Simulation summary

- TaMnNiRh5 (Pmmm): MACE-MPA-0 (machine-learned potential) atomic volume 14.2 Å³/atom
- Au₂AgAlTe₄ (I4̄2m, #121): MS-B86bl near-Fermi-level density of states (DOS, window half-width ≈ 0.4 eV) 0.525 states/eV per atom
- Ir12Te31Se (R3): r2SCAN meta-GGA lattice parameter along the a axis 18.44 Å, lattice parameter c 11.12 Å
- GeS₂ (Fdd2, #43), bismuth substituting for germanium (site 1 of 2), 1 in 12: WC theoretical width of the largest electronic gap close to E_F 1.476 eV, theoretical E_LUMO − E_HOMO 0.226 eV [experimental value: undoped GeS2 (amorphous, glass): optical gap 3.2 eV (approximate)]
- Sn₃P₄ (R3̄m, #166), (112̄0) facet, 6.1 Å film: AM05 near-Fermi-level density of states (DOS, window half-width ≈ 0.2 eV) 0.425 states/eV per atom
- wurtzite InAs (P6₃mc, #186), germanium substituting for indium, 1 in 18: HSE06 hybrid DFT (remark: doubtful) substitution energy 1.52 eV
- CdHgSeTe (P2): r2SCAN meta-GGA lattice parameter along the a axis 7.728 Å, lattice constant b 4.381 Å, lattice parameter c 10.14 Å
- Ni₂Ge₃O₈ (C2/m, #12), (100) facet, 4.7 Å film: DFT (PBEsol) surface energy σ 0.52 J m⁻²
- Ta4FeCo (I422), neutral H interstitial, 24-atom cell: r2SCAN meta-GGA near-Fermi-level density of states (DOS, window half-width ≈ 0.4 eV) 0.914 states/eV per atom
- BaCuAs (P6₃/mmc, #194), neutral barium vacancy, 24-atom cell: DFT (PBEsol) (remark: doubtful) near-Fermi-level density of states (DOS, window half-width ≈ 0.4 eV) 0.362 states/eV per atom
- BaMgSeSO₈ (R3, #146): r2SCAN meta-GGA E_form -2.03 eV atom⁻¹
- RbLi2F3 (Immm), (100) surface, 9.6 Å film: r2SCAN meta-GGA CBM depth below vacuum 0.50 eV
- InGeS₃ (P3̄1m, #162), 2D form, 4 layers: HSE06+D3 average nearest-neighbor distance ⟨d_NN⟩ 2.307 Å, thickness between the outermost atoms 23.67 Å, average layer spacing d_avg 6.768 Å
- Ti2GaC MAX phase (P63/mmc), Li substituting for Ga, 1 in 8: DFT (PBEsol) near-Fermi-level density of states (DOS, window half-width ≈ 0.4 eV) 0.486 states/eV per atom
- Hf₂MoPd (P4/mmm, #123), (110) facet, 7.0 Å film: r2SCAN+SOC workfunction 4.25 eV
- YRhH₆ (R3̄m, #166): DFT (PBEsol) lattice parameter along the a axis 4.388 Å, lattice parameter c 11.35 Å